First-principles data

| compound | symmetry | case | method | nearest-neighbour Rh–Se distance, charge state +1 [Å] | distance of the Rh atom from the lattice site, charge +1 [Å] | nearest-neighbour Rh–Se distance, charge state 0 [Å] | distance of the Rh atom from the lattice site, charge 0 [Å] | nearest-neighbour Rh–Se distance, charge state -1 [Å] | distance of the Rh atom from the lattice site, charge -1 [Å] |
|---|---|---|---|---|---|---|---|---|---|
| cristobalite-like GeSe2 | I-42d, No. 122 | rhodium at the germanium position (Rh_Ge) | DD-RSH-CAM | 2.30 | 0.02 | 2.32 | 0.25 | 2.34 | 0.47 |